gamma-titanium monoaluminide in P4/mmm, point defect $\mathrm{Na_{Ti}}$, 1 out of 16
functional: GGA-PBEsol
DOS within ~0.4 eV of E$_F$: 0.889 states/eV per atom

RbEuS$_2$ in R$\bar{3}$m, point defect $\mathrm{As_{S}}$, 1 out of 14
functional: rMS-RPBEl
DOS within ~0.4 eV of E$_F$: 1.056 states/eV per atom
degree of spin polarisation around E$_F$: 96.37 %
total magnetic moment per cell: 41 Bohr magnetons
largest atomic spin magnetic moment: 6.240 Bohr magnetons

Pd$_5$Au$_2$Ag in Pbam, point defect $\mathrm{V_{Au}}^{0}$, 32 atoms per supercell
functional: r2SCAN+SOC
DOS within ~0.4 eV of E$_F$: 1.028 states/eV per atom

Sc$_3$Pd$_{12}$Sb in P4/mmm
functional: GAM
DOS within ~0.4 eV of E$_F$: 0.456 states/eV per atom

Hf3VC4 in Pm-3m, Zr substituting for Hf, 1 in 12
functional: r²SCAN
DOS within ~0.4 eV of E$_F$: 0.333 states/eV per atom

TiRh4Al3 in P4/mmm, neutral Al vacancy (site 2 of 3), 32-atom cell
functional: HSE06
DOS within ~0.4 eV of E$_F$: 0.250 states/eV per atom

RuAl$_5$ in I4/mcm
functional: r²SCAN
DOS within ~0.4 eV of E$_F$: 0.420 states/eV per atom

Zr$_3$FeSi$_3$ in C2/m, point defect $\mathrm{Mn_{Fe}}$, 1 out of 6
functional: GGA-PBEsol
DOS within ~0.4 eV of E$_F$: 0.554 states/eV per atom

Ba3Au2In7 in C2/m, neutral Ba vacancy (20-fold site), 36-atom cell
functional: GGA-PBEsol
DOS within ~0.4 eV of E$_F$: 0.499 states/eV per atom

Sr2PdNi3As4 in P-4m2
functional: HSE06
DOS within ~0.4 eV of E$_F$: 0.433 states/eV per atom

MgRuIrSn in F$\bar{4}$3m, point defect $\mathrm{Ru_{Mg}}^{0}$, 32 atoms per supercell
functional: r²SCAN
remark: doubtful: the average over energy may be far from the value at the Fermi level itself, and can even change the other way
DOS within ~0.4 eV of E$_F$: 0.459 states/eV per atom

RhPt$_3$Zn$_4$ in P4/mmm
functional: SOGGA
DOS within ~0.4 eV of E$_F$: 0.248 states/eV per atom

Zr$_4$Ni$_7$Ge$_6$ in Im$\bar{3}$m
functional: r2SCAN+rVV10
DOS within ~0.4 eV of E$_F$: 0.755 states/eV per atom

Mg$_2$Hf$_2$Ti in I4/mmm
functional: GGA-PBEsol
DOS within ~0.4 eV of E$_F$: 0.749 states/eV per atom

LaRhSn$_2$ in C2/m, point defect $\mathrm{Ba_{La}}$ (14-fold site), 1 out of 8
functional: vdW-DF-cx
DOS within ~0.4 eV of E$_F$: 0.539 states/eV per atom

Sc2Pd2Sn in P4/mbm
functional: optPBE-vdW
DOS within ~0.4 eV of E$_F$: 0.603 states/eV per atom

LaLiIn$_5$ in P4/mmm
functional: r²SCAN
DOS within ~0.4 eV of E$_F$: 0.408 states/eV per atom

Ti$_2$Ta in P2$_1$/m, point defect $\mathrm{Nb_{Ti}}$ (site 1 of 8), 1 out of 32
functional: GGA-PBEsol
DOS within ~0.4 eV of E$_F$: 1.480 states/eV per atom

Cr$_2$Pd$_9$Sb in P4/mmm, point defect $\mathrm{V_{Pd}}^{0}$ (site 4 of 4), 24 atoms per supercell
functional: r²SCAN
DOS within ~0.4 eV of E$_F$: 0.900 states/eV per atom
degree of spin polarisation around E$_F$: 43.87 %
total magnetic moment per cell: 13.49 Bohr magnetons
largest atomic spin magnetic moment: 3.546 Bohr magnetons

MnAu$_2$Al in P6$_3$/mmc
functional: GGA-PBEsol
DOS within ~0.4 eV of E$_F$: 0.364 states/eV per atom
degree of spin polarisation around E$_F$: -25.81 %
largest atomic spin magnetic moment: 4.078 Bohr magnetons

Hf$_4$GaSnN$_2$ in P$\bar{6}$m2, point defect $\mathrm{Ta_{Hf}}$ (site 2 of 2), 1 out of 16
functional: rev-vdW-DF2
DOS within ~0.4 eV of E$_F$: 0.378 states/eV per atom

Y$_3$Ir$_2$In$_4$ in P$\bar{6}$, point defect $\mathrm{V_{Y}}^{0}$, 27 atoms per supercell
functional: HSE06
DOS within ~0.4 eV of E$_F$: 0.508 states/eV per atom

Mg$_2$Ni$_3$B in R$\bar{3}$m, point defect $\mathrm{B_{i}}^{0}$, 24 atoms per supercell
functional: r²SCAN
DOS within ~0.4 eV of E$_F$: 0.389 states/eV per atom

PdAu$_6$Cu in P4/mmm, point defect $\mathrm{V_{Au}}^{0}$ (next to 8 Au and 4 Pd), 32 atoms per supercell
functional: GGA-PBEsol
DOS within ~0.4 eV of E$_F$: 0.330 states/eV per atom

Pd$_4$Pt$_2$AlIn in I4/mmm
functional: SCAN+rVV10
DOS within ~0.4 eV of E$_F$: 0.705 states/eV per atom
Pd$_6$AlIn–Pt$_6$AlIn mixing energy (Fm$\bar{3}$m endmembers as reference): -2.773 meV atom⁻¹

Zr$_3$V$_2$C$_5$ in C2/m, point defect $\mathrm{v_{C}}^{0}$ (next to 1 V and 5 Zr), 30 atoms per supercell
functional: HISS
DOS within ~0.4 eV of E$_F$: 0.250 states/eV per atom

Ca$_2$Pd$_4$SnSi$_3$ in P$\bar{4}$m2, point defect $\mathrm{Ge_{Si}}$ (5-fold site), 1 out of 12
functional: r2SCAN-L
DOS within ~0.4 eV of E$_F$: 0.470 states/eV per atom

Sr$_{10}$Si$_{10}$O in C2/m, point defect $\mathrm{V_{Si}}^{0}$ (6-fold site), 42 atoms per supercell
functional: HSE06
DOS within ~0.4 eV of E$_F$: 0.227 states/eV per atom

La$_2$Pd$_4$As$_3$Te in P$\bar{4}$m2, point defect $\mathrm{V_{As}}^{0}$ (5-fold site), 30 atoms per supercell
functional: HISS
DOS within ~0.4 eV of E$_F$: 0.370 states/eV per atom

Pt2FeNi2Si2 in C2/m
functional: GGA-PBEsol
DOS within ~0.4 eV of E$_F$: 0.755 states/eV per atom
degree of spin polarisation around E$_F$: -33.42 %
G$_{VRH}$: 70.02 GPa
modulus of elasticity (Hill average): 188.9 GPa
ω$_{max}$(Γ) of the simulation cell: 371.8 cm^-1
largest atomic spin magnetic moment: 1.880 Bohr magnetons

Fe$_3$Co$_4$Ni$_5$ in P$\bar{4}$m2, point defect $\mathrm{V_{Fe}}^{0}$ (next to 6 Co and 6 Ni), 48 atoms per supercell
functional: GGA-PBEsol
DOS within ~0.4 eV of E$_F$: 0.971 states/eV per atom
degree of spin polarisation around E$_F$: -44.13 %
total magnetic moment per cell: 67.06 Bohr magnetons
largest atomic spin magnetic moment: 2.732 Bohr magnetons

WAl$_4$ in Cm, point defect $\mathrm{Pb_{Al}}$ (site 4 of 7), 1 out of 24
functional: HSE06
DOS within ~0.4 eV of E$_F$: 0.186 states/eV per atom